Computed values

We ran GW (G₀W₀@r²SCAN) on Lu$_{2}$CdSe$_{4}$ in Fd$\bar{3}$m and found that its calculated band gap is 2.0 eV. We ran HSE06 on KNaHg$_{2}$Cl$_{6}$ in Pmc2$_{1}$ and found that its calculated band gap is 3.6 eV.